{"compound": "transition state of the gas-phase silylation Rh(EtCp)(chd) + SiH4 → Rh(SiH3)(chd) + EtCpH", "system": "singlet path, step 1 of 2; EtCpH: 1-ethylcyclopentadiene, chd: 1,3-cyclohexadiene", "method": "ωB97X-D3(BJ)", "Rh–C separation for the bond that undergoes scission in the reaction [Å]": 2.14, "Rh-C Mayer bond order (bond broken by the reaction)": 0.83, "H–Si separation for the bond that undergoes scission in the reaction [Å]": 1.60, "H-Si Mayer bond order (bond broken by the reaction)": 0.67, "Rh-Si bond distance (bond that forms during the reaction) [Å]": 2.41, "bond order (Mayer) of the Rh–Si bond formed on going from reactants to products": 0.46}
{"compound": "product complex for the gas-phase silylation reaction Rh(CH2CHCH2)3 + SiH2Cl2 → Rh(CH2CHCH2)2(SiHCl2) + CH3CHCH2", "system": "singlet", "method": "ωB97X-D3(BJ)", "Rh–C separation for the bond that undergoes scission in the reaction [Å]": 2.24, "Rh-C Mayer bond order (bond broken by the reaction)": 1.10, "H–Si separation for the bond that undergoes scission in the reaction [Å]": 5.47, "H-Si Mayer bond order (bond broken by the reaction)": 0.00, "Rh-Si bond distance (bond that forms during the reaction) [Å]": 2.29, "bond order (Mayer) of the Rh–Si bond formed on going from reactants to products": 0.86}
{"compound": "Rh(CH2CHCH2)3 + HI → Rh(CH2CHCH2)2I + CH3CHCH2 protolysis transition state in the gas phase", "system": "singlet path", "method": "ωB97X-D3(BJ)", "r_Rh–C (breaking bond) [Å]": 2.14, "Rh-C Mayer bond order (breaking bond)": 1.54, "r_H–I (breaking bond) [Å]": 2.03, "H-I Mayer bond order (breaking bond)": 0.51, "bond-forming Rh···I distance [Å]": 3.86, "BO_Mayer(Rh–I) of the forming bond": 0.08}
{"compound": "the transition state of the gas-phase protolysis Rh(C2H4)2Cp + HI → Rh(C2H4)2I + CpH", "system": "singlet path", "method": "ωB97X-D3(BJ)", "r_Rh–C (breaking bond) [Å]": 2.20, "Rh-C Mayer bond order (breaking bond)": 1.90, "r_H–I (breaking bond) [Å]": 2.20, "H-I Mayer bond order (breaking bond)": 0.39, "bond-forming Rh···I distance [Å]": 3.88, "BO_Mayer(Rh–I) of the forming bond": 0.10}
{"compound": "reactant complex of the gas-phase ligand exchange RhCp(CO)2 + AlCl3 → RhCl(CO)2 + AlCpCl2", "system": "singlet", "method": "ωB97X-D3(BJ)", "Rh–C separation for the bond that undergoes scission in the reaction [Å]": 2.20, "Rh-C Mayer bond order (bond broken by the reaction)": 1.98, "Al–Cl separation for the bond that undergoes scission in the reaction [Å]": 2.13, "Al-Cl Mayer bond order (bond broken by the reaction)": 1.10, "Rh-Cl bond distance (bond that forms during the reaction) [Å]": 3.69, "bond order (Mayer) of the Rh–Cl bond formed on going from reactants to products": 0.03}
{"compound": "gaseous Rh(CNMe)⁺", "system": "triplet, cation of: (methyl isocyanide)rhodium", "method": "ωB97X-D3(BJ)", "Rh–C distance (center to ligand) [Å]": 1.993}
{"compound": "post-reactive complex for Rh(CH2CHCH2)3 + Si2H6 → RhH(CH2CHCH2)2 + CH2CHCH2SiH2SiH3 (ligand exchange, gas phase)", "system": "singlet", "method": "ωB97X-D3(BJ)", "Rh–C separation for the bond that undergoes scission in the reaction [Å]": 2.25, "Rh-C Mayer bond order (bond broken by the reaction)": 0.99, "Si–H separation for the bond that undergoes scission in the reaction [Å]": 2.55, "Si-H Mayer bond order (bond broken by the reaction)": 0.03, "Rh-H bond distance (bond that forms during the reaction) [Å]": 1.57, "bond order (Mayer) of the Rh–H bond formed on going from reactants to products": 0.71}
{"compound": "intermediate of the gas-phase ligand exchange Rh(cod)Cp + AlCl3 → Rh(cod)Cl + AlCpCl2", "system": "singlet, with both the old and the new bonds; cod: 1,5-cyclooctadiene", "method": "ωB97X-D3(BJ)", "Rh–C separation for the bond that undergoes scission in the reaction [Å]": 2.38, "Rh-C Mayer bond order (bond broken by the reaction)": 0.64, "Al–Cl separation for the bond that undergoes scission in the reaction [Å]": 2.20, "Al-Cl Mayer bond order (bond broken by the reaction)": 0.75, "Rh-Cl bond distance (bond that forms during the reaction) [Å]": 2.42, "bond order (Mayer) of the Rh–Cl bond formed on going from reactants to products": 0.50}
{"compound": "gas-phase ligand exchange Rh(C2H4)2Cp + Al(CH3)3 → Rh(C2H4)2(CH3) + Al(CH3)2Cp", "method": "ωB97X-D3(BJ)", "r_Rh–C (new bond in product 1) [Å]": 1.97, "Mayer's bond order for the new rhodium-carbon bond in the first-listed product": 1.10, "Hirshfeld atomic charge of rhodium in product 1 [e]": 0.35, "distance between the newly bonded Al and C atoms in the second product [Å]": 2.26, "second-product Mayer bond order for the newly created Al–C bond": 1.88, "Hirshfeld atomic charge of Al in the second reaction product [e]": 0.50}
{"compound": "gas-phase formation of Rh(CH2CHCH2)2(SiH3) and CH3CHCH2 from Rh(CH2CHCH2)3 and SiH4 by silylation", "method": "ωB97X-D3(BJ)", "bond length r(Rh–C) (reactant 1, reacting bond) [Å]": 2.13, "BO_Mayer(Rh–C) of the reacting bond in reactant 1": 1.77, "Hirshfeld charge of Rh in the first reactant [e]": 0.39, "separation between the H and Si atoms of the second reactant's reacting bond [Å]": 1.48, "MBO(H–Si) for the reacting bond in the second reactant": 0.96}
{"compound": "intermediate of the gas-phase ligand exchange Rh(CH2CHCHCH2)Cp + AlCl3 → Rh(CH2CHCHCH2)Cl + AlCpCl2", "system": "singlet, with both the old and the new bonds", "method": "ωB97X-D3(BJ)", "Rh–C separation for the bond that undergoes scission in the reaction [Å]": 2.33, "Rh-C Mayer bond order (bond broken by the reaction)": 0.77, "Al–Cl separation for the bond that undergoes scission in the reaction [Å]": 2.20, "Al-Cl Mayer bond order (bond broken by the reaction)": 0.74, "Rh-Cl bond distance (bond that forms during the reaction) [Å]": 2.42, "bond order (Mayer) of the Rh–Cl bond formed on going from reactants to products": 0.51}
{"compound": "transition state of the gas-phase silylation Rh(C2H4)2Cp + SiH4 → Rh(C2H4)2(SiH3) + CpH", "system": "singlet path, step 1 of 2", "method": "ωB97X-D3(BJ)", "Rh–C separation for the bond that undergoes scission in the reaction [Å]": 2.26, "Rh-C Mayer bond order (bond broken by the reaction)": 1.41, "H–Si separation for the bond that undergoes scission in the reaction [Å]": 1.51, "H-Si Mayer bond order (bond broken by the reaction)": 0.81, "Rh-Si bond distance (bond that forms during the reaction) [Å]": 2.85, "bond order (Mayer) of the Rh–Si bond formed on going from reactants to products": 0.23}
{"compound": "the transition state of the gas-phase protolysis Rh(cod)Cp + HI → Rh(cod)I + CpH", "system": "singlet path; cod: 1,5-cyclooctadiene", "method": "ωB97X-D3(BJ)", "r_Rh–C (breaking bond) [Å]": 2.21, "Rh-C Mayer bond order (breaking bond)": 1.93, "r_H–I (breaking bond) [Å]": 2.10, "H-I Mayer bond order (breaking bond)": 0.44, "bond-forming Rh···I distance [Å]": 3.94, "BO_Mayer(Rh–I) of the forming bond": 0.08}
{"compound": "product complex of the gas-phase protolysis Rh(C2H4)2Cp + CH3OH → Rh(C2H4)2(CH3O) + CpH", "system": "singlet", "method": "ωB97X-D3(BJ)", "Rh–C separation for the bond that undergoes scission in the reaction [Å]": 2.37, "Rh-C Mayer bond order (bond broken by the reaction)": 0.71, "H–O separation for the bond that undergoes scission in the reaction [Å]": 4.83, "H-O Mayer bond order (bond broken by the reaction)": 0.00, "Rh-O bond distance (bond that forms during the reaction) [Å]": 1.96, "bond order (Mayer) of the Rh–O bond formed on going from reactants to products": 0.60}
{"compound": "the gas-phase ligand exchange Rh(acac)(cod) + Zn(C2H5)2 → Rh(C2H5)(cod) + Zn(C2H5)(acac)", "system": "acac: acetylacetonate, cod: 1,5-cyclooctadiene", "method": "ωB97X-D3(BJ)", "r_Rh–C (new bond in product 1) [Å]": 2.03, "Mayer's bond order for the new rhodium-carbon bond in the first-listed product": 0.84, "Hirshfeld atomic charge of rhodium in product 1 [e]": 0.25, "distance between the newly bonded Zn and O atoms in the second product [Å]": 1.95, "second-product Mayer bond order for the newly created Zn–O bond": 1.01, "Hirshfeld atomic charge of Zn in the second reaction product [e]": 0.51}
{"compound": "gas-phase protolysis Rh(cod)Cp + HCl → Rh(cod)Cl + CpH", "system": "cod: 1,5-cyclooctadiene", "method": "ωB97X-D3(BJ)", "bond length r(Rh–C) (reactant 1, reacting bond) [Å]": 2.22, "BO_Mayer(Rh–C) of the reacting bond in reactant 1": 1.81, "Hirshfeld charge of Rh in the first reactant [e]": 0.35, "separation between the H and Cl atoms of the second reactant's reacting bond [Å]": 1.28, "MBO(H–Cl) for the reacting bond in the second reactant": 0.99}
{"compound": "the transition state of the gas-phase ligand exchange Rh(CH2CHCH2)(CO)2 + SiH3N(CH3)2 → Rh(N(CH3)2)(CO)2 + SiH3CH2CHCH2", "system": "singlet path", "method": "ωB97X-D3(BJ)", "r_Rh–C (breaking bond) [Å]": 2.25, "Rh-C Mayer bond order (breaking bond)": 0.75, "r_Si–N (breaking bond) [Å]": 1.95, "Si-N Mayer bond order (breaking bond)": 0.63, "bond-forming Rh···N distance [Å]": 2.15, "BO_Mayer(Rh–N) of the forming bond": 0.36}
{"compound": "gas-phase protolysis RhCp(CO)2 + N2H4 → Rh(NH2NH)(CO)2 + CpH", "method": "ωB97X-D3(BJ)", "bond length r(Rh–C) (reactant 1, reacting bond) [Å]": 2.23, "BO_Mayer(Rh–C) of the reacting bond in reactant 1": 1.68, "Hirshfeld charge of Rh in the first reactant [e]": 0.21, "separation between the H and N atoms of the second reactant's reacting bond [Å]": 1.02, "MBO(H–N) for the reacting bond in the second reactant": 0.99}
{"compound": "transition state of the gas-phase ligand exchange Rh(C2H4)2Cp + AlCl3 → Rh(C2H4)2Cl + AlCpCl2", "system": "singlet path, step 1 of 2", "method": "ωB97X-D3(BJ)", "Rh–C separation for the bond that undergoes scission in the reaction [Å]": 2.20, "Rh-C Mayer bond order (bond broken by the reaction)": 1.19, "Al–Cl separation for the bond that undergoes scission in the reaction [Å]": 2.17, "Al-Cl Mayer bond order (bond broken by the reaction)": 0.85, "Rh-Cl bond distance (bond that forms during the reaction) [Å]": 2.61, "bond order (Mayer) of the Rh–Cl bond formed on going from reactants to products": 0.36}
{"compound": "the gas-phase ligand exchange Rh(CH2CHCH2)3 + AlCl3 → Rh(CH2CHCH2)2Cl + Al(CH2CHCH2)Cl2", "method": "ωB97X-D3(BJ)", "bond length r(Rh–C) (reactant 1, reacting bond) [Å]": 2.13, "BO_Mayer(Rh–C) of the reacting bond in reactant 1": 1.77, "Hirshfeld charge of Rh in the first reactant [e]": 0.39, "separation between the Al and Cl atoms of the second reactant's reacting bond [Å]": 2.07, "MBO(Al–Cl) for the reacting bond in the second reactant": 1.27, "Hirshfeld charge of the aluminum atom in the second reactant [e]": 0.54}
{"compound": "gaseous Rh(CO)(N2)", "system": "name: carbonyl(dinitrogen)rhodium", "method": "ωB97X-D3(BJ)", "distance between Rh and C [Å]": 1.878, "Rh–N distance (center to ligand) [Å]": 2.058, "C–Rh–N valence angle [degrees]": 180}
{"compound": "gaseous Rh(C2H4)⁺", "system": "triplet, cation of: (ethylene)rhodium", "method": "ωB97X-D3(BJ)", "Rh–C distance (center to ligand) [Å]": 2.202}
{"compound": "gaseous Rh(CO)4", "method": "PBE0-D3(BJ)", "Rh-C bond distance, center to ligand [Å]": 1.929, "IAO atomic charge at the Rh centre [e]": 0.47, "net Bader charge on the Rh center [e]": 0.48}
{"compound": "gas-phase protolysis RhCp(CO)2 + CH3OH → Rh(CH3O)(CO)2 + CpH", "method": "ωB97X-D3(BJ)", "bond length r(Rh–C) (reactant 1, reacting bond) [Å]": 2.23, "BO_Mayer(Rh–C) of the reacting bond in reactant 1": 1.68, "Hirshfeld charge of Rh in the first reactant [e]": 0.21, "separation between the H and O atoms of the second reactant's reacting bond [Å]": 0.96, "MBO(H–O) for the reacting bond in the second reactant": 0.98}